{"formula": "interstitial Si near the interface of Si4O5N2 on Si(001)", "case": "1.2 Å into the Si from interface 1, bonded to 1 N + 1 O + 1 Si at charge +2, bonded to 1 N + 3 Si at charge 0", "xc": "HISS", "remark": "one site in one model; the same calculation in HSE06 missed its lab check", "Et − Ev (+2/0), Si [eV]": 0.61}
{"formula": "Si dangling bond (backed by three O) with added O near the interface of SiO2 on Si(110)", "case": "4.3 Å into the amorphous SiO2 from interface 2", "xc": "r2SCAN meta-GGA", "remark": "one site in one model; one charge is only metastable; a lower structure may be missing; the same calculation in HSE06 missed its lab check", "Et − Ev (0/-1), Si [eV]": -0.16}